Within r2SCAN shifted to the HSE06 gap + SOC, ScPaGe2O8 (space group I-4m2, no. 119) is found to have an E_onset (direct absorption, α = 1/μm) of 4.83 eV, a calculated absorption onset relative to the band gap of 0.09 eV, an E_onset (direct absorption, α = 10/μm) of 5.07 eV, a coefficient of direct absorption for 589 nm light of 0.00 per μm and a limiting efficiency of a 0.5-micrometre-thick solar cell based on the direct absorption spectrum of 0.0 %.
Within r2SCAN, Fe7Ni3 (space group C2/m) is found to have a 3d orbital population per Fe atom (occupied states) of 6.7, an occupied Fe 3d band center relative to the Fermi level of -2.90 eV, a 3d orbital population per Ni atom (occupied states) of 8.8 and an occupied Ni 3d band center relative to the Fermi level of -2.71 eV.
Within r2SCAN+rVV10, Ag2AlSnSe4 (space group I-4, no. 82) is found to have a 4p orbital population per Se atom (occupied states) of 4.7 and an occupied Se 4p band center relative to the Fermi level of -3.72 eV.
Cr2Ni9Ge (space group P4/mmm) was studied in r2SCAN, where its DOS(E_F) equals 1.02 per eV per atom.